Q: What does DFT-PBEsol give for NaGeAs (P63mc)?
A: The E_form is -0.26 eV per atom.

Q: What does r2SCAN+D3(BJ) give for Ti3Se4Te2 (P3m1)?
A: The D_calc is 5.585 g/cm³, the mean nearest-neighbor separation is 2.591 Å, the lattice parameter a is 3.607 Å, the cell length c is 18.86 Å and the mean Ti-site bond distance (CN = 6) is 2.619 Å.

Q: What does mBEEF give for LiNbOsSn (F-43m)?
A: The CBM effective mass is 0.38 m0.

Task: estimate the rVV10 result for monoclinic CdSn₂I₆ (C2/m) (uniaxial strain ε = +1% along [100]).
Answer: computed band gap 1.29 eV

Q: What does PET-OMAD-S (machine-learned potential) give for orthorhombic B₄NP₂As (Pmm2)?
A: The E_form is -0.19 eV per atom.

Q: What does DFT-PBEsol give for tetragonal Mg₃GaN₃ (P4/mmm)?
A: The E_form is -0.51 eV per atom.

Task: estimate the GW (G₀W₀@r2SCAN) result for GeTiO4 (Cc) (+2% biaxial strain in the (100) plane) (remark: doubtful: the cells may differ in a second way, such as a distortion that only some of them made, so their differences needn't come from the stated change).
Answer: computed lowest direct bandgap 7.066 eV

Q: What does DFT-HSE06 give for tetragonal Ta₂Cr (P4/nmm)?
A: The computed band gap is 0.00 eV.